Calculated properties

| compound | symmetry | method | remark | result |
|---|---|---|---|---|
| Nb4TiC3 | P63/mmc | MACE-MPA-0 (machine-learned potential) | - | volume 13 Å³/atom |
| C2 Ge2 Si1 | C2/m, no. 12 | SOGGA | doubtful: it includes the strain energy of another functional's geometry | formation energy 0.6 eV/atom |